Computed values

Crystal & System & Functional & Remark & Q$_{Bader}$(Al), mean [e] & Q$_{Bader}$(Zr), mean [e] & Q$_{Bader}$(O), mean [e] \\
\hline
polar o-ZrO$_{2}$ with 6.25% of the cations replaced by Al and 1.56% of the O sites left vacant as compensation & (111) film, biaxial strain ε = +2%, one quasi-random cation arrangement in a Zr$_{30}$Al$_{2}$O$_{63}$ cell & r2SCAN+rVV10 & the polar phase is strongly distorted & 2.59 & 2.69 & -1.36 \\